DFT results

Formula & Symmetry & Case & Theory & Remark & Result \\
\hline
Ga2O3 (gallium oxide) & No. 12 & β-gallia-type structure, axes b < c < a, β = 104°, in biaxial tension in (100), equal strains in the plane, free along its normal & r2SCAN & past the first instability in r2SCAN & interatomic distance of the most elongated Ga-O neighbor pair at 8% applied biaxial strain 2.302 angstrom; interatomic distance of the most elongated Ga-O neighbor pair at 8.6% applied biaxial strain 2.361 angstrom; interatomic distance of the most elongated Ga-O neighbor pair at 9% applied biaxial strain 2.400 angstrom; interatomic distance of the most elongated Ga-O neighbor pair at 9.2% applied biaxial strain 2.430 angstrom; interatomic distance of the most elongated Ga-O neighbor pair at 9.5% applied biaxial strain 2.469 angstrom; interatomic distance of the most elongated Ga-O neighbor pair at 10% applied biaxial strain 2.585 angstrom \\
H/Si(001)-(2×1), H-covered everywhere but the reaction site & - & reaction B2H6(g) → BH3* + BH3(g) (dissociative adsorption; one BH3 stays on the C atom) at the two atoms of one dimer (bare Si and bare C), 2.36 nm² cell & r2SCAN+rVV10 & other bonds change too & zero-point vibrational energy (ZPVE) correction to the reaction energy between separated reactants and separated products -0.17 eV \\